DFT results

FePtNi<sub>14</sub> in Amm2, -1.5% biaxial strain in the (100) plane; PBEsol; longest distance from Fe to its first shell of neighbours: 2.511 Å; strain normal to the (100) plane: 0.986 %
CaRu2S5O in Cm, -2% uniaxial strain along [100]; PBEsol; volume: 15.9 Å³ per atom
TiW2Al6 in C222, at 6 GPa; HSE06; theoretical band gap: 0.00 eV
MoCr<sub>3</sub>Al<sub>2</sub>C<sub>2</sub> in P3m1, +0.5% biaxial strain in the (10-10) plane; HSEsol; density of states within about 0.2 eV of the Fermi level: 0.338 states/eV per atom; energy relative to the unstrained cell: 0.804 meV/atom; mean in-plane stress, positive in tension: 2.441 GPa
Cs<sub>3</sub>In<sub>3</sub>As<sub>2</sub> in R-3m; HSE06 (remark: doubtful: the average over energy may be far from the value at the Fermi level itself, and can even change the other way); density of states within about 0.2 eV of the Fermi level: 0.873 states/eV per atom
cubic ScPb<sub>2</sub>TaO<sub>6</sub>; PBEsol; hole mass (harmonic mean over directions): 0.453 m_e
CoPt<sub>2</sub> in I4/mmm, +2% biaxial strain in the (001) plane, other dimensions held; LDA; density of states within about 0.2 eV of the Fermi level: 1.034 states/eV per atom; mean Fermi velocity: 3.987 10⁵ m/s; spin polarisation near the Fermi level: -44.63 %; largest spin moment on one atom: 1.944 μB
MgPbSSe in R3m, +2.4% uniaxial strain along [0001]; PBEsol; energy relative to the unstrained cell: 3.002 meV/atom; uniaxial stress, positive in tension: 1.800 GPa